Computed values

Calculations on SrPd2Al9 (space group P6/mmm) with DFT (r2SCAN) yield a ħω_p (intraband, unscreened) of 4.18 eV, a minimum unscreened plasma energy over polarizations of 3.92 eV, a lowest plasmon energy ħω_pl of 14.65 eV, a solar absorptivity of the opaque material of 36 %, a VLT (10 nm film) of 11 % and an energy width ΔE of the hyperbolic window of 0.00 eV.